DFT results

formula & case & method & remark & result \\
\hline
loss of one F atom from adsorbed SiFN(CH3)2 to the Ni/Si-terminated NiSi(111) surface, leaving SiN(CH3)2* and F* & - & harmonic transition-state theory on RPBE//rev-vdW-DF2 & - & log10 of the reverse reaction rate per site in s⁻¹ at unit coverages and 300 °C 3.8 \\
bare Co(0001) surface & reaction [C6H5N]H* + Ru(EtCp)2 → [C6H5N]Ru(EtCp)* + EtCpH (Ru(EtCp)2 = bis(ethylcyclopentadienyl)ruthenium) at a full inhibitor layer of aniline (bound by aniline → C6H6N* + ½ H2; 2.0 per nm²), 1.47 nm² supercell, gas pressure 10 Pa & transition-state theory on optB88-vdW//r²SCAN+rVV10 & not checked against measurements; with estimated vibrations & lg(r_net / s⁻¹) per site, competing pathways excluded, T = 150 °C -15.3; lg(r_net / s⁻¹) per site, competing pathways excluded, T = 250 °C -12.4; lg(r_net / s⁻¹) per site, competing pathways excluded, T = 350 °C -10.6 \\
carbon substituting for boron next to an adsorbed hydrogen atom in suspended monolayer h-BN & - & HSE06 hybrid DFT & one charge is never the lowest in HSE06 (negative U); such values missed their lab check & ε(1+/0) − Ev -0.58 eV; ε(+1/0) vs. vacuum -7.15 eV \\
the reaction Ru(Cp)* → Ru* + (Cp)* on Ru(0001) & - & rev-vdW-DF2 & DFT didn't follow the whole path & Ru–C distance in the transition state, breaking bond 2.73 Å; magnitude of the TS imaginary frequency with the slab atoms held fixed 61 cm^-1; q_ads(TS), net Bader charge -0.43 e; change in forward activation energy on including zero-point energy -0.10 eV \\
the gas-phase ion-pair formation e⁻ + Ga(O)Me → GaMe⁺ + O⁻ + e⁻ & - & r²SCAN-D4//ωB97X-D3(BJ) & not checked against measurements & thermodynamic threshold energy at 0 K 10.83 eV \\
a-SiO2 with a surface OH coverage of 4.1 per nm² & pinacolborane adsorbed, 1.45 nm² supercell, gas pressure 10 Pa & transition-state theory on rev-vdW-DF2//r²SCAN+rVV10 & not checked against measurements; one patch of a glass that a learned potential made; the slab has a lower form & log10 of the equilibrium fractional coverage by the intact molecule at 250 °C, ignoring reactions -4.6 \\
gas-phase dissociative ionization e⁻ + MoCpMe → MoMe⁺ + Cp + 2 e⁻ & - & ωB97M-V//ωB97X-D3(BJ) & not checked against measurements & thermodynamic threshold energy at 0 K 10.49 eV \\
cyclic CH(SiI)CHCHCHCH adsorbed on the Si-terminated TiSi(210) surface (lattice parameters b < c < a) & - & rev-vdW-DF2 & this method missed its lab check & energy of formation from HI(g), SiH4(g), CH4(g) and H2(g) 3.48 eV \\
reaction Ni(tmeda)Cl2* → Ni(CH3N(CH3)CH2CHN(CH3)CH3)Cl2* + H* on Al/Ni-terminated NiAl(110) precovered with 12.2 Al per nm² & 1.64 nm² cell, tmeda: tetramethylethylenediamine & RPBE//rev-vdW-DF2 & the surface itself rearranges; only an estimate, as no saddle converged; may be bound too weakly, as this method favours another spin; it binds differently on the clean surface & ΔEa,app (covered − clean), with gas-phase reference states -2.11 eV \\
single silicon adatom on the silicon-terminated (011) face of MnP-structured RhSi & non-reconstructed surface, lowest-γ termination & r2SCAN meta-GGA & not checked against measurements & E_f^eff at 300 °C (relative to stoichiometric bulk) 0.43 eV \\
H-terminated Ge(111) & reaction GeH3(g) + H* → GeH4(g) (abstraction by a radical) at a surface Ge atom, 1.25 nm² supercell & HSE06-D3(BJ)//r²SCAN+rVV10 & r2SCAN+rVV10 missed its lab check on barriers & activation barrier from the adsorbed state 0.22 eV; transition-state energy relative to the separated reactants -0.05 eV; reverse reaction barrier relative to the adsorbed product state 0.77 eV; overall reaction barrier, maximum energy rise from any state to a subsequent state, including product desorption 0.23 eV \\
the gas-phase ion-pair formation e⁻ + MgMe → Mg⁺ + CH3⁻ + e⁻ & - & CCSD(T)//ωB97X-D3(BJ) & not checked against measurements & thermodynamic threshold energy at 0 K 8.59 eV \\